First-principles data

We ran PBEsol ΔSCF on r2SCAN+rVV10 geometries on an O atom (in C4H11O2Si; bonded to C and Si; accepting an H bond from O) of the adsorbed product of the step O-Si(nPr)(OMe)2* + H2O → O-Si(nPr)(OH)(OMe)* + MeOH (earlier: Si(nPr)(OMe)3 binds at O-H and loses OMe as MeOH) on α-cristobalite SiO$_2$(101) with 4.9 Q³ silanols/nm² (θ = 0.61 nm⁻²) (remark: its lab check passed, but had no case like this; the product may have lower forms) and found that its O 1s BE (vs. E$_{vac}$ of the adsorbate-free surface, one-point calibration to experiment) is 538.17 eV and its ΔE$_B$(O 1s) relative to the substrate line is 0.22 eV.